* SrMnSO<sub>6</sub> [P312]: r2SCAN hole conductivity effective mass (directional harmonic mean) 2.262 m₀, shear modulus (VRH average) 65.63 GPa, aggregate Young's modulus Y (VRH) 168.9 GPa, C<sub>11</sub> 293.0 GPa, C<sub>12</sub> 117.4 GPa, C<sub>13</sub> 64.30 GPa